First-principles data

We ran HSE06 (relaxed in HSE06) on hydrogen-occupied oxygen vacancy (one H) in amorphous InGaZnO<sub>4</sub> (site-averaged) (remark: a learned potential made the glass; not checked against measurements) and found that its reaction energy per H of filling the vacancy from H2 gas (negative if favourable) (charge 0 when empty and +1 when filled, Fermi level at the conduction band minimum) is -0.47 eV and its reaction energy per H of filling the vacancy from H2 gas (negative if favourable) (charge +2 when empty and +1 when filled, Fermi level at the conduction band minimum) is -0.51 eV.